First-principles data

With PBEsol, we obtain for GaAlTe₃ (Cc) a calculated Eg of 0.65 eV.
Calculations on BiGaO₃ (R3̄) with optPBE-vdW yield a calculated Eg of 3.18 eV.
Calculations on Ta2RuSi2 (C2/m) with r2SCAN yield a calculated Eg of 0.00 eV.
With PBEsol+U, we obtain for ordered ZnTe₀.₇₅S₀.₂₅ (P4̄3m) a calculated Eg of 1.12 eV.
With N12-SX, we obtain for the (010) surface of CaLaAgSe3 (P21/m) (8.3 Å film) a calculated Eg of 3.00 eV.
Calculations on the (010) surface of ZrPdGe (P21/m) (7.9 Å film) with PBEsol yield a calculated Eg of 0.00 eV.
With HSE06, we obtain for Ba₈La (I4/mmm) a calculated Eg of 0.00 eV.
With HSE06, we obtain for a slab cut parallel to the (101̄0) plane of Fe₃Ga (roughly 13 Å in thickness, outermost Fe sites occupied by Ni) a calculated Eg of 0.00 eV.
Calculations on the (110) surface plane of Sc₂ZrPd₃ (P4/mmm) (slab thickness = 4.6 Å) with HSE06 yield a calculated Eg of 0.00 eV.
Calculations on CsKIn₂O₂ (P1) with HSE06 yield a calculated Eg of 1.26 eV.
Calculations on the (010) surface of SrInClBr2 (P21/m) (9.4 Å film) with HSE06 yield a calculated Eg of 4.26 eV.
With HSE06, we obtain for the (001) surface plane of ScFe₄Si₂ (P4₂/mnm) (slab thickness = 7.4 Å) a calculated Eg of 0.00 eV.
With r2SCAN+SOC, we obtain for the (112̄0) surface plane of Pb₃CdS₂Se₂ (R3̄m) (slab thickness = 10.4 Å) a calculated Eg of 0.51 eV.
With N12-SX, we obtain for the (10-10) surface of InGa3Al2N6 (P31m) (14.5 Å film) a calculated Eg of 3.34 eV.
Calculations on NaOsOCl₄ (C2/m) with v2-sregTM yield a calculated Eg of 0.00 eV.
With HSEsol, we obtain for RhCo₂Al₃ (P4/mmm) a calculated Eg of 0.00 eV.
Calculations on the (110) surface of CaMg5La4 (P4/mmm) (11.1 Å film) with HSE03 yield a calculated Eg of 0.00 eV.
Calculations on Ti₄Rh₅Al (P4/mmm) with HSE06 yield a calculated Eg of 0.00 eV.
Calculations on the (112̄0) surface plane of La₄Zn₃Ga (R3̄m) (slab thickness = 13.1 Å) with r2SCAN yield a calculated Eg of 0.00 eV.
Calculations on WMoC2 (Imm2) with HSE06 yield a calculated Eg of 0.00 eV. In experiments on WMoC2 (hexagonal, P-6m2), the band gap is 0 eV (a metal, no gap).
With PBEsol, we obtain for CaSc₂O₄ (calcium scandate) (Cmcm) a calculated Eg of 2.75 eV.
With r2SCAN, we obtain for the (112̄0) surface plane of Cd₃HgS₂Te₂ (P3m1) (slab thickness = 8.7 Å) a calculated Eg of 1.69 eV.
Calculations on MgLa₂Cu₂ (P4/mbm) with HSE06 yield a calculated Eg of 0.00 eV.
With r2SCAN, we obtain for the (110) surface plane of Pt₃Ni₅ (P4/mmm) (slab thickness = 3.8 Å) a calculated Eg of 0.00 eV.
Calculations on Mg5AgSn4 (P4/mmm) with HSE06 yield a calculated Eg of 0.00 eV.
Calculations on the (112̄0) surface plane of Ba₃As (R3̄m) (slab thickness = 6.9 Å) with HSE12s yield a calculated Eg of 0.00 eV.
With r2SCAN, we obtain for the (010) surface plane of ordered K₀.₆Na₀.₄I (Immm) (slab thickness = 13.7 Å) a calculated Eg of 4.56 eV.
Calculations on CrCo2Ge (Cmmm) with PBEsol yield a calculated Eg of 0.00 eV.
With HSE06, we obtain for the (100) surface plane of Zn₇Al (I4/mmm) (slab thickness = 3.9 Å) a calculated Eg of 0.00 eV.
With HSE06, we obtain for the (110) surface plane of Ir₄Rh₄Ni (I4/mmm) (slab thickness = 11.3 Å) a calculated Eg of 0.00 eV.
With SCAN0, we obtain for IrAsTe (P213) a calculated Eg of 2.29 eV.
Calculations on the (112̄0) surface plane of Sr₂PtAl (R3m) (slab thickness = 10.8 Å) with HSE06 yield a calculated Eg of 0.00 eV.